Computed values

Task: estimate the DD-r2SCAN result for interstitial H next to interstitial O in zinc-blende SiGe (F-43m) (an ordered alloy, in its lowest form at each charge) (remark: not checked against measurements).
Answer: lowest eigenvalue of the elastic dipole tensor in charge state -1, with the Fermi level at the VBM (positive for lattice expansion) 1.2 eV, intermediate principal value of the elastic dipole tensor (positive = expansive) for charge state -1, Fermi level at the VBM 2.5 eV and elastic dipole tensor, max. principal value (q = -1, E_F at VBM, > 0 for expansion) 15.1 eV